Computed values

compound	symmetry	experiment	theory	remark	energy of formation [eV per atom]
HfTa4C4P	No. 139	-	DFT-LDA	doubtful: it includes the strain energy of another functional's geometry	-0.58
SrCa3Ir2Ag2N2	Pmna	-	r2SCAN meta-GGA	-	-0.62
HfTiMo2N2	No. 6	-	MS-PBEl	-	-0.79
LaVNO	P4/mmm	-	WC	doubtful: it includes the strain energy of another functional's geometry	-1.51
Cr7Ga	No. 139	-	SevenNet-0 (machine-learned potential)	-	-0.03
Sb2S3 (antimony sulfide)	No. 11	Sb2S3 (phase not stated): formation enthalpy -33.9 kcal/mol (lilac form; from rhombic S)	MACE-MPA-0+D3(BJ) (machine-learned potential)	-	-0.34
RuZn2Cu4	No. 160	-	PET-OMat-S (machine-learned potential)	-	0.06
LiNCO	No. 148	-	r2SCAN meta-GGA	-	-0.31
Cu3NS4	No. 121	-	r2SCAN+D3(BJ)	-	0.12
NbPd	No. 123	-	HSE06 hybrid DFT	-	-0.37
MoCo3Si4	No. 146	-	r2SCAN meta-GGA	-	-0.31
LiZrRhSn	No. 216	-	MACE-MPA-0 (machine-learned potential)	-	-0.76
LaPt2Si2	I4/mmm	-	MACE-MPA-0 (machine-learned potential)	-	-1.04
Mg2Sn2PAs3	No. 9	-	MACE-MPA-0 (machine-learned potential)	-	-0.28
BaAgNiAl5	No. 44	-	DFT (PBEsol)	-	-0.34
SrAuBi	No. 187	-	HSE06 hybrid DFT	-	-0.77
ZrTaAg8	No. 12	-	MS-B86bl	-	0.07
Co2AgNi	No. 123	-	DFT-LDA	doubtful: it includes the strain energy of another functional's geometry	0.38
Ga4GeO4	Cmc21	-	DFT (PBEsol)	-	-1.38
SrGe2Se3	No. 71	-	OFR2	-	-0.78
V2PdAu	No. 123	-	HSE06 hybrid DFT	-	-0.08
BiSbSeTe2	C2	-	optB88-vdW	-	-0.14
Ba2MoO5	I4mm	-	AM05	-	-2.63
Hf2TiS4Se2	P-3m1	-	r2SCAN+D3(BJ)	-	-1.70